Computed values

Pt4S3Se5 (space group P3m1, No. 156), +2% (0001) biaxial strain by r2SCAN -> calculated VBM–CBM gap 0.00 eV